crystal	symmetry	system	theory	remark	result
Ga₁₀NiLa₂	I4/mmm	-	r2SCAN+SOC	-	average DOS within approximately ±0.4 eV of the Fermi level 0.217 states/eV per atom
Nb₅HfC₃N₃	P3m1	-	HSE06	-	average DOS within approximately ±0.4 eV of the Fermi level 0.244 states/eV per atom
Ti₅Te₄	I4/m	-	LDA	-	average DOS within approximately ±0.4 eV of the Fermi level 0.926 states/eV per atom
In₄Pd₂Sc₃	P3	-	r2SCAN	-	average DOS within approximately ±0.4 eV of the Fermi level 0.388 states/eV per atom
PdTi₅Sb₂	C2/c	titanium-site vanadium (6-fold site), 1 in 20	HSE06	-	average DOS within approximately ±0.4 eV of the Fermi level 0.772 states/eV per atom
Ca2Pt3AgGe4	P-4m2	-	r2SCAN+D3(BJ)	-	average DOS within approximately ±0.4 eV of the Fermi level 0.410 states/eV per atom
Au₂RhSc	P4/mmm	neutral rhodium monovacancy, 32-atom cell	HSE06	-	average DOS within approximately ±0.4 eV of the Fermi level 0.252 states/eV per atom
DyAgCu4	F-43m	-	MS0	doubtful	average DOS within approximately ±0.4 eV of the Fermi level 1.030 states/eV per atom; spin polarization around the Fermi energy -54.35 %
Sc2SnN	P63/mmc	neutral Sn interstitial, 32-atom cell	PBEsol	-	average DOS within approximately ±0.4 eV of the Fermi level 0.392 states/eV per atom
Ag7HgAl4	P1	close pair	PBEsol	-	average DOS within approximately ±0.4 eV of the Fermi level 0.259 states/eV per atom
CuAuBa₂As₂	P-6m2	-	HISS	-	average DOS within approximately ±0.4 eV of the Fermi level 0.045 states/eV per atom
La2TiIr3Si4	C222	-	HSE06	-	average DOS within approximately ±0.4 eV of the Fermi level 0.513 states/eV per atom
HfTi₂BaO₆	Pmn2₁	barium-site yttrium, 1 in 4	PBEsol	-	average DOS within approximately ±0.4 eV of the Fermi level 0.450 states/eV per atom; spin polarization around the Fermi energy 60.83 %; M_tot per cell 8.999 μB; maximum atom-resolved spin moment 0.727 μB
TiCrIr6	P4/mmm	-	PBEsol	-	average DOS within approximately ±0.4 eV of the Fermi level 0.732 states/eV per atom; spin polarization around the Fermi energy 21.45 %; maximum atom-resolved spin moment 0.803 μB
Ti₃LaO₇	P2₁/m	oxygen-site nitrogen (site 5 of 7), 1 in 28	r2SCAN+D3(BJ)	doubtful: a missing or small moment may come from starting with too little spin, or none	average DOS within approximately ±0.4 eV of the Fermi level 0.204 states/eV per atom
TaAlSe₄	P2/m	-	HSE06+D3(BJ)	-	average DOS within approximately ±0.4 eV of the Fermi level 0.099 states/eV per atom
FeCo2Ni2	I4mm	-	rev-vdW-DF2	-	average DOS within approximately ±0.4 eV of the Fermi level 1.157 states/eV per atom; spin polarization around the Fermi energy -48.25 %; maximum atom-resolved spin moment 2.540 μB
Sc₈C₃O	R-3m	scandium-site indium (next to 3 C), 1 in 16	r2SCAN+SOC	-	average DOS within approximately ±0.4 eV of the Fermi level 0.625 states/eV per atom
Ti3Sn	Pm-3m	Cu substituting for Sn, 1 in 8	r2SCAN	-	average DOS within approximately ±0.4 eV of the Fermi level 1.311 states/eV per atom
BaIrGa6	P4/mmm	neutral Ga vacancy (next to 5 Ga), 32-atom cell	BEEF-vdW	-	average DOS within approximately ±0.4 eV of the Fermi level 0.448 states/eV per atom
GaZn₃O₄	I-42m	neutral interstitial hydrogen atom, 32-atom cell	LDA	-	average DOS within approximately ±0.4 eV of the Fermi level 0.096 states/eV per atom
Sn₈Cu₅Au₃	P-3m1	neutral interstitial hydrogen atom, 48-atom cell	r2SCAN+D3(BJ)	-	average DOS within approximately ±0.4 eV of the Fermi level 0.316 states/eV per atom
Pd₄SrSi	Pmma	neutral interstitial strontium, 24-atom cell	r2SCAN	-	average DOS within approximately ±0.4 eV of the Fermi level 0.385 states/eV per atom
Sn₂Ni₃CuSb	Cm	-	r2SCAN	-	average DOS within approximately ±0.4 eV of the Fermi level 0.435 states/eV per atom
SrCuO2	Cmcm	Mo substituting for Cu, 1 in 8	BEEF-vdW	-	average DOS within approximately ±0.4 eV of the Fermi level 0.223 states/eV per atom; maximum atom-resolved spin moment 0.000 μB
Rh₃HfGe₂	P6₃/mmc	hafnium-site niobium, 1 in 6	r2SCAN	-	average DOS within approximately ±0.4 eV of the Fermi level 0.330 states/eV per atom
AgRh₃Ba₈	R-3m	neutral barium monovacancy (next to 3 Rh), 24-atom cell	HSE06	-	average DOS within approximately ±0.4 eV of the Fermi level 0.585 states/eV per atom
SnLa₂CaN	P4/mmm	-	r2SCAN+rVV10+SOC	-	average DOS within approximately ±0.4 eV of the Fermi level 0.446 states/eV per atom
Pt3NiAl2	C2/m	-	optB88-vdW	-	average DOS within approximately ±0.4 eV of the Fermi level 0.419 states/eV per atom
Cu₂AgSbSe₄	I-42m	antimony-site bismuth, 1 in 4	r2SCAN	-	average DOS within approximately ±0.4 eV of the Fermi level 0.344 states/eV per atom
W3Mo5	Pmm2	V substituting for Mo (site 3 of 5), 1 in 20	SOGGA	-	average DOS within approximately ±0.4 eV of the Fermi level 0.556 states/eV per atom
Mg₈Ca	I4/mmm	magnesium-site zinc (next to 1 Ca and 11 Mg), 1 in 24	HSE06	-	average DOS within approximately ±0.4 eV of the Fermi level 0.410 states/eV per atom